DFT results

KHCl$_2$ (R$\bar{3}$m, #166) by HSE => enthalpy of formation -1.32 eV/atom